{"compound": "Si dangling bond with threefold C back-bonding near the nitrided SiO₂/4H-SiC interfaces on the polar c-plane faces", "system": "0.7 Å into the 4H-SiC from interface 1, the Si face, (0001), of 4H-SiC against nitrided SiO2, total charge 0, reaction: Si• + H2 → Si-H + H", "method": "RPBE", "remark": "one path at one site in one model; the end was held apart, and is no minimum; the same calculation in HSE06 missed its lab check", "relative energy of the final state (zero: separated neutral dangling bond and H₂ gas molecule) [eV]": 1.20}
{"compound": "Ga DB backed by three As atoms near the GaAs(110)/HfO₂ interface", "system": "1.0 Å into the GaAs from interface 1, the upper (110) face of GaAs against HfO2, total charge 0, reaction: Ga• + H2 → Ga-H + H", "method": "HSE06", "remark": "one path at one site in one model; the H2 is bound to the site; the released atom ends up bonded, not free; an end point may not be fully relaxed; the products have a lower arrangement; not checked against measurements", "relative energy of the final state (zero: separated neutral dangling bond and H₂ gas molecule) [eV]": 0.73}
{"compound": "•Si≡Si_3 centre near the interface of Si(001)/SiO₂/HfO₂", "system": "0.6 Å into the Si from interface 4, the lower (001) face of Si against SiO2, total charge 0, reaction: Si• + H2 → Si-H + H", "method": "r²SCAN+rVV10", "remark": "one path at one site in one model; the released atom ends up bonded, not free; an end point may not be fully relaxed; the path dips below its end; the same calculation in HSE06 missed its lab check", "relative energy of the final state (zero: separated neutral dangling bond and H₂ gas molecule) [eV]": 0.51}
{"compound": "Ga3≡N• dangling bond near the SiO2/GaN(1-100) interface", "system": "0.8 Å into the GaN from interface 1, total charge 0, reaction: N• + H2 → N-H + H", "method": "r²SCAN+rVV10", "remark": "one path at one site in one model; the products have a lower arrangement; not checked against measurements", "relative energy of the final state (zero: separated neutral dangling bond and H₂ gas molecule) [eV]": -0.32}
{"compound": "Ga DB backed by three N atoms near the GaN(11̄00)/Si₃N₄ interface", "system": "0.7 Å into the GaN from interface 1, total charge 0, reaction: Ga• + H2 → Ga-H + H", "method": "r²SCAN+rVV10", "remark": "one path at one site in one model; the end was held apart, and is no minimum; not checked against measurements", "relative energy of the final state (zero: separated neutral dangling bond and H₂ gas molecule) [eV]": 1.52}
{"compound": "dangling bond on an N atom bonded to two Si, near Si₃N₄/polar-Al₀.₂₅Ga₀.₇₅N interfaces", "system": "3.3 Å into the amorphous Si3N4 from interface 2, the N face, (000-1), of Al0.25Ga0.75N against Si3N4, total charge 0, reaction: N• + H2 → N-H + H", "method": "r2SCAN", "remark": "one path at one site in one model; the released atom ends up bonded, not free; not checked against measurements", "relative energy of the final state (zero: separated neutral dangling bond and H₂ gas molecule) [eV]": -0.77, "reaction energy ΔEr with non-interacting reactants and non-interacting products [eV]": 0.41}